{"compound": "orthorhombic CaCdSnO₄", "space_group": "Imma", "method": "r2SCAN shifted to the HSE06 gap", "direct optical absorption onset E_onset at 1 μm⁻¹ [eV]": 4.21, "calculated onset energy in excess of the band gap E_g [eV]": 1.22, "direct optical absorption onset E_onset at 10 μm⁻¹ [eV]": 4.78, "direct optical absorption coefficient α at λ = 589 nm [per μm]": 0.00, "limiting efficiency of a 0.5-micrometre-thick solar cell based on the direct absorption spectrum [%]": 0.4}
{"compound": "orthorhombic MnCo₄Al₃", "space_group": "Pmmm", "method": "r²SCAN", "elastic tensor component C44 [GPa]": 90.0, "elastic tensor component C55 [GPa]": 159, "elastic tensor component C66 [GPa]": 160}
{"compound": "monoclinic Y₂PdAg", "space_group": "P2₁/m", "method": "r²SCAN", "occupation n_4d per Y atom": 2.0, "occupied Y 4d band center relative to the Fermi level [eV]": -1.97, "occupation n_4d per Pd atom": 9.3, "occupied Pd 4d band center relative to the Fermi level [eV]": -3.34, "occupation n_4d per Ag atom": 9.7, "occupied Ag 4d band center relative to the Fermi level [eV]": -5.60}
{"compound": "CsAlP2S7", "space_group": "C2", "method": "r2SCAN+rVV10", "ΔH_f [eV atom⁻¹]": -0.79}